DFT results

Within GFN1-xTB (tight binding), Al1 As4 Ga3 (P3m1) (uniaxial strain ε = +1.5% along [0001]) is found to have an energy relative to the unstrained cell of 1.720 meV/atom and a uniaxial stress, positive in tension of 1.554 GPa.
Within GFN1-xTB (tight binding), Al1 B3 P4 (P-43m) ([111] axis strained by +1.5%, remaining dimensions unchanged) is found to have an energy relative to the unstrained cell of 2.366 meV/atom and a uniaxial stress, positive in tension of 3.480 GPa.
Within PBE+D3(BJ), Hf2ZrSSe5 (P3m1) (+1.6% biaxial strain in the (0001) plane, other dimensions held) is found to have an energy relative to the unstrained cell of 5.377 meV/atom and a mean in-plane stress, positive in tension of 2.181 GPa.
Within GFN1-xTB (tight binding), Co1 Ni1 Si4 (R-3m) (biaxial ε∥ = -2.4%, (11-20) plane) is found to have an energy relative to the unstrained cell of 9.514 meV/atom and a mean in-plane stress, positive in tension of -4.686 GPa.
Ir1 Ni3 Ru4 (Fmm2) ((010) biaxial strain, ε∥ = -3%, ε⊥ = 0) was studied in PET-OMat-S (machine-learned potential), where its energy relative to the unstrained cell equals 48.11 meV/atom and its mean in-plane stress, positive in tension equals -21.78 GPa.
Within rigid-ion Morse (force field), Ba2 O9 Sr1 Ti3 (Cmmm) (biaxial ε∥ = +0.5%, (001) plane) is found to have an energy relative to the unstrained cell of 0.423 meV/atom and a mean in-plane stress, positive in tension of 1.084 GPa.
Pb4 S5 Se2 Sn3 (R3m) (biaxial ε∥ = -2%, (0001) plane) was studied in DFT-PBE, where its energy relative to the unstrained cell equals 5.452 meV/atom and its mean in-plane stress, positive in tension equals -1.616 GPa.
Within PET-MAD-S 1.6+D3(BJ) (machine-learned potential), Cd2 S2 Se1 Zn1 (Imm2) (uniaxial strain ε = -2.4% along [010]) is found to have an energy relative to the unstrained cell of 2.406 meV/atom and a uniaxial stress, positive in tension of -1.361 GPa.
CoNi4Si10 (Immm) (+1% uniaxial strain along [001]) was studied in MACE-MPA-0 (machine-learned potential), where its energy relative to the unstrained cell equals 0.671 meV/atom and its uniaxial stress, positive in tension equals 1.604 GPa.
Mo4 Se7 Te1 (Cm) (uniaxial strain ε = +2% along [001]) was studied in PET-OMat-S+D3(BJ) (machine-learned potential), where its energy relative to the unstrained cell equals 3.804 meV/atom and its uniaxial stress, positive in tension equals 2.890 GPa.
Al2 Bi2 Ga3 Sb3 (R3m) (biaxial ε∥ = -1%, (0001) plane) was studied in DFT-PBEsol, where its energy relative to the unstrained cell equals 2.122 meV/atom and its mean in-plane stress, positive in tension equals -1.094 GPa.
monoclinic zirconium(IV) oxide (P21/c) (biaxial ε∥ = -1.5%, (001) plane) was studied in DFT-PBEsol, where its energy relative to the unstrained cell equals 6.696 meV/atom and its mean in-plane stress, positive in tension equals -6.080 GPa.